Simulation summary

1. amorphous SiO2 with 4.1 OH per nm², reaction O-H* + HfCp2Me2 → O-Hf(C5H5)2Me* + CH4 (HfCp2Me2 = bis(cyclopentadienyl)dimethylhafnium) at a full inhibitor layer of trimethoxy(propyl)silane (bound by Si(nPr)(OMe)3 + H* → SiC5H13O2* + CH4O; 2.8 per nm²), less one molecule per cell,, 1.45 nm² cell, gas at 10 Pa: transition-state theory on r2SCAN+rVV10 (remark: not checked against measurements; one patch of a glass that a learned potential made; the slab has a lower form; with estimated vibrations) log10 of the net rate per site in s⁻¹, ignoring competing reactions (150 °C) -4.5, log10 of the net rate per site in s⁻¹, ignoring competing reactions (250 °C) -4.2, log10 of the net rate per site in s⁻¹, ignoring competing reactions (350 °C) -4.0